Simulation summary

Within Boltzmann equation in r2SCAN, In₂CuAsTe₂ [I4̄m2] (remark: without scattering by electrons) is found to have a highest-to-lowest directional ratio of lattice thermal conductivity κ_l at 300 K obtained by solving the BTE with r2SCAN force constants of 1.44, a r2SCAN phonon thermal conductivity κ_ph in the direction of poorest heat conduction at 300 K of 6.70 W/m-K and an orientation-averaged phonon thermal conductivity at 300 K from r²SCAN Boltzmann transport calculations of 8.75 W/m-K.

Ti3Nb2Mo [P21/m] was studied in linear response in r2SCAN, where its λ_ep (r2SCAN) equals 0.80.

Within DFT-r2SCAN, CuAu-ordered CuInS2 [P-4m2] is found to have a κ_L along the highest-κ direction at 300 K (r2SCAN, BTE) of 10.00 W/m-K.

SnIr₂Sr₂ [C2/c] was studied in r2SCAN+rVV10, where its average volume per atom equals 24.4 A^3/atom.

Within DFT-HSE06, Pt₂Y₅O₁₂ [C2/m] is found to have a calculated bandgap energy of 0.00 eV.

HgCaO₂ [R3̄m] was studied in DFT-r2SCAN, where its modulus of elasticity in shear equals 17 GPa and its tensile modulus equals 47 GPa.

Os2Be2Al [P4/mbm] was studied in DFT-r2SCAN, where its B_0 equals 249 GPa.

Lu₂Ba₂O₅ [Ima2] was studied in DFT-r2SCAN (remark: without LO-TO splitting), where its highest optical phonon frequency at Γ equals 654 cm-1.